formula & method & remark & film material's bulk k-value (static, out-of-plane) & optical dielectric constant of the film's bulk crystal along the film normal \\
\hline
MgO(100)/Ta(100) interface & r2SCAN+rVV10 & this method missed its lab check & 9.38 & 3.01 \\
Fd-3m MgAl2O4(100) on Fm-3m TiN(100) & r2SCAN+rVV10 & this method missed its lab check & 7.88 & 2.94 \\
CaF$_{2}$(110)/Ta(110) interface & r2SCAN+rVV10 & this method missed its lab check & 7.05 & 2.20 \\
AlN(11-20)/Ta(100) interface & r2SCAN+rVV10 & this method missed its lab check & 7.74 & 4.19 \\
cubic LaAlO$_{3}$(110) (distorted by relaxation)/SrRuO$_{3}$(100) interface & r2SCAN+rVV10 & this method missed its lab check & 29.5 & 4.48 \\
Pnma LaScO3(100) on Pnma SrRuO3(100) & r2SCAN+rVV10 & this method missed its lab check & 28.2 & 4.65 \\
Fm-3m BaF2(111) on Fm-3m Pd(111) & r2SCAN+rVV10 & this method missed its lab check & 7.33 & 2.30 \\
MgO(100)/Ti(10-10) interface & r2SCAN+rVV10 & this method missed its lab check & 9.38 & 3.01 \\